Simulation summary

Within PBEsol (partly with r²SCAN force constants) + T-matrix and Boltzmann transport, a Rh substitutional in Si (charge 0, 1 unpaired e⁻, defect conc. 1E20/cm³) (remark: the same calculation in r2SCAN missed its lab check; leaves out scattering by the defect's spin or reorientation; rough, as its electronic state depends on the k-points) is found to have a lattice thermal conductivity at 200 K of 58.9 W/(m K), a lattice thermal conductivity at 400 K of 35.9 W/(m K) and a lattice thermal conductivity at 600 K of 26.4 W/(m K).

Within HSE06 (partly with r²SCAN force constants) + T-matrix and Boltzmann transport, Na at the In position in bixbyite In2O3 (space group No. 206) (C2 site of the In sublattice, net charge -2, 1x10^20 defects per cm^3, ignoring scattering by free electrons and holes) (remark: the same calculation in r2SCAN missed its lab check on dopants that give free carriers; the defect's scattering is probably a little low; the change in the bonds probably reaches beyond the atoms calculated) is found to have a lattice thermal conductivity at 200 K of 19.1 W/(m K), a lattice thermal conductivity at 400 K of 8.70 W/(m K) and a lattice thermal conductivity at 600 K of 5.94 W/(m K).

Within PBEsol (partly with r²SCAN force constants) + T-matrix and Boltzmann transport, a Ni interstitial in 3C-SiC (space group No. 216) (charge state +1, 1 unpaired electron, free-carrier scattering neglected, defect concentration 1 × 10²⁰ cm⁻³) (remark: the same calculation in r2SCAN missed its lab check on dopants that give free carriers; the defect's scattering is probably a little low; leaves out scattering by the defect's spin or reorientation; may not be converged in the phonon mesh; sensitive to a small gap between the defect's levels) is found to have a lattice thermal conductivity at 200 K of 259 W/(m K), a lattice thermal conductivity at 400 K of 152 W/(m K) and a lattice thermal conductivity at 600 K of 110 W/(m K).

K at the Si position in beta-Si3N4 (charge state -3, off-site K (interstitial–vacancy-like), free-carrier scattering neglected, defect concentration 1×10²⁰ cm⁻³, directionally averaged) was studied in HSE06 (partly with r²SCAN force constants) + T-matrix and Boltzmann transport (remark: the same calculation in r2SCAN missed its lab check on dopants that give free carriers; the defect's scattering is probably a little low; this method makes the pure crystal's conductivity far too high; rough, as a distortion around the defect is nearly unstable), where its lattice thermal conductivity at 200 K equals 108 W/(m K), its lattice thermal conductivity at 400 K equals 61.5 W/(m K) and its lattice thermal conductivity at 600 K equals 45.4 W/(m K).